First-principles data

| Compound | Case | Functional | Remark | Result |
|---|---|---|---|---|
| unsupported (011) nanosheet comprising 5 cationic layers of orthorhombic Pbcn-HfO₂ | hkl relative to a 4.9 Å × 5.7 Å × 5.2 Å cell, unpassivated | r2SCAN+rVV10 | not checked against measurements; it may have no barrier to the lower form; only metastable | layer-averaged cation Bader charge (cation layer 1 from the surface, mean of top and bottom) 2.55 e; layer-averaged cation Bader charge (cation layer 2 from the surface, mean of top and bottom) 2.63 e; layer-averaged cation Bader charge (cation layer 3 from the surface, mean of top and bottom) 2.66 e |
| t-Hf₀.₅Zr₀.₅O₂ (101) slab in vacuum (P42/nmc, 3 cation layers) | orientation referred to a 3.6 Å × 3.6 Å × 5.2 Å cell, cation planes alternately Hf and Zr, 4 surface O per 45 Å² on each face replaced with 2 F apiece | r2SCAN+rVV10 | not checked against measurements; the film left that phase as it relaxed, and what it became depends on the search; the phase may yet survive in DFT | mean cation Bader charge Q_B in cation layer 1 from the higher-vacuum-level side 2.74 e; mean cation Bader charge Q_B in cation layer 2 from the higher-vacuum-level side 2.67 e; mean cation Bader charge Q_B in cation layer 3 from the higher-vacuum-level side 2.75 e |
| unsupported 8-cation-layer ZrO₂ (011) slab cleaved from the monoclinic P21/c phase | surface loading of 3 H₂O for every 38 Å² of each face | r2SCAN+rVV10 | not checked against measurements | layer-averaged cation Bader charge (cation layer 1 from the surface, mean of top and bottom) 2.70 e; layer-averaged cation Bader charge (cation layer 2 from the surface, mean of top and bottom) 2.67 e; layer-averaged cation Bader charge (cation layer 3 from the surface, mean of top and bottom) 2.67 e; layer-averaged cation Bader charge (cation layer 4 from the surface, mean of top and bottom) 2.67 e |